When TlY3 [Pm-3m] (+1.5% biaxial strain in the (111) plane, other dimensions held) is calculated with SevenNet-0 (machine-learned potential) (remark: without LO-TO splitting), the maximum zone-center phonon frequency (no LO-TO splitting) is 123 cm-1.
We ran MS0 on CuIn4 [Im-3m] and found that its volume per atom is 23.6 Å³/atom.
We ran r2SCAN meta-GGA on O4Rb2U [Cmmm] (remark: doubtful) and found that its average electron effective mass is 7.50 m_e.
When Co5Ga2Mn [I4/mmm] (+2% biaxial strain in the (110) plane) is calculated with DFT-LDA, the electronic density of states near the Fermi level (within about 0.2 eV) is 0.951 states/eV per atom, the spin polarization near EF is -40.51 % and the largest local magnetic moment (spin contribution) is 2.651 Bohr magnetons.